Calculated properties

We ran DFT (r2SCAN) on monoclinic Al₆N₅Sb (Cm, monoclinic) and found that its average distance from the Sb site to its 4 nearest neighbors is 2.449 angstrom.